Calculated properties

crystal	case	method	remark	result
gaseous AlMe(hmds)	name: (bis(trimethylsilyl)amido)(methyl)aluminium	ωB97M-V//ωB97X-D3(BJ)	not checked against measurements	adiabatic ionization energy (the cation is rearranged) 5.21 eV
gaseous Pd(OH)(dmap)	name: (1-dimethylamino-2-propoxo)(hydroxo)palladium	r2SCAN-D4//ωB97X-D3(BJ)	not checked against measurements; the ion is at best metastable	adiabatic ionization energy 6.99 eV
gaseous AsCl2(OiPr)	name: dichloro(isopropoxy)arsine	PBE0-D3(BJ)//ωB97X-D3(BJ)	not checked against measurements; the ion is at best metastable	adiabatic ionization energy 9.58 eV
gaseous Cr(CO)4(SMe2)	name: tetracarbonyl(dimethyl sulfide)chromium	B2GP-PLYP-D3(BJ)//ωB97X-D3(BJ)	not checked against measurements; the double hybrid and the other functionals disagree; a ground state's spin is unsure	adiabatic ionization energy 8.06 eV
gaseous As(SMe)2	name: bis(methanethiolato)arsenic	ωB97M-V//ωB97X-D3(BJ)	not checked against measurements	adiabatic ionization energy 6.81 eV
gaseous TeMe(NiPr2)	name: (diisopropylamido)(methyl)tellurium	r2SCAN-D4//ωB97X-D3(BJ)	not checked against measurements; the ion is at best metastable	adiabatic ionization energy 6.65 eV
gaseous CrO2H(NMe2)	name: (dimethylamido)hydridodioxochromium	CCSD(T)//ωB97X-D3(BJ)	not checked against measurements; a large triples correction	adiabatic ionization energy (the cation is rearranged) 7.50 eV; vertical electron affinity 0.98 eV; adiabatic electron affinity 1.69 eV
gaseous SbH2(NHtBu)	name: (tert-butylamido)dihydridoantimony	r2SCAN-D4//ωB97X-D3(BJ)	not checked against measurements; the ion is at best metastable	adiabatic ionization energy 7.52 eV; adiabatic electron affinity -0.09 eV; anion vertical detachment energy 0.97 eV
gaseous CrO2(OiPr)2	name: diisopropoxodioxochromium	r2SCAN-D4//ωB97X-D3(BJ)	not checked against measurements; the double hybrid and the other functionals disagree; the ion is at best metastable	adiabatic ionization energy 9.31 eV
gaseous TiCl3(dmp)	name: trichloro(3-dimethylaminopropyl)titanium	ωB97M-V//ωB97X-D3(BJ)	not checked against measurements; the ion is at best metastable	adiabatic ionization energy 8.16 eV
gaseous Mn(CF3)(CO)5	name: pentacarbonyl(trifluoromethyl)manganese	ωB97M-V//ωB97X-D3(BJ)	not checked against measurements; far from the other functionals; the double hybrid and the other functionals disagree	adiabatic ionization energy 8.49 eV
gaseous Hf(OMe)2(OSiMe3)	name: dimethoxo(trimethylsiloxo)hafnium	ωB97M-V//ωB97X-D3(BJ)	not checked against measurements	adiabatic ionization energy (the cation is rearranged) 5.56 eV
gaseous LaCl(OEt)	name: chloro(ethoxo)lanthanum	ωB97M-V//ωB97X-D3(BJ)	not checked against measurements	adiabatic ionization energy 5.19 eV
gaseous NbF4(NHtBu)	name: (tert-butylamido)tetrafluoroniobium	B2GP-PLYP-D3(BJ)//ωB97X-D3(BJ)	not checked against measurements; the ion is at best metastable	adiabatic ionization energy 9.08 eV
gaseous TeMe(NHtBu)	name: (tert-butylamido)(methyl)tellurium	B2GP-PLYP-D3(BJ)//ωB97X-D3(BJ)	not checked against measurements; the ion is at best metastable	adiabatic ionization energy 7.07 eV
gaseous CdF2	name: cadmium difluoride	r2SCAN-D4//ωB97X-D3(BJ)	not checked against measurements; this method's vertical and adiabatic electronic energies are in an impossible order, so at least one is poor	adiabatic ionization energy 12.61 eV